r2SCAN run on Sc5SiSe5 in C2/m finished: avg. Bader charge (Sc) = 1.69 e, avg. Bader charge (Si) = -1.89 e, avg. Bader charge (Se) = -1.31 e
r2SCAN run on NiIr in R-3m finished: avg. Bader charge (Ni) = 0.14 e, avg. Bader charge (Ir) = -0.14 e
r2SCAN+rVV10 run on C15H14ClCuN3O6 in P-1 finished: avg. Bader charge (N) = -0.29 e, avg. Bader charge (H) = 0.16 e, avg. Bader charge (Cu) = 1.23 e, avg. Bader charge (C) = 0.20 e, avg. Bader charge (O) = -0.88 e, avg. Bader charge (Cl) = -0.26 e
r2SCAN run on AgBiOF2 in Cmcm finished: avg. Bader charge (Ag) = 0.68 e, avg. Bader charge (Bi) = 2.09 e, avg. Bader charge (O) = -1.17 e, avg. Bader charge (F) = -0.80 e